Calculated properties

## Ir-Al compound IrAl (Pm-3m), vacancy-mediated sodium diffusion, occupying the Al lattice site, associated with a missing Al atom
RPBE on r²SCAN geometries results
remark: the same calculation in r2SCAN missed its lab check; may not be converged with the cell's size; an upper bound
activation energy for diffusion with a frozen-in vacancy concentration: 2.47 eV

## [Ce(SO4)(H2O)7]²⁺/[Ce(SO4)(H2O)7]⁺ redox pair in water, ligand, in any protonation state: sulfate
ωB97M-V/C-PCM//B3LYP-D4 with no outer waters and a literature proton hydration energy results
remark: the same calculation in ωB97M-V/SMD missed its lab check
E⁰ vs. standard hydrogen electrode: 2.48 V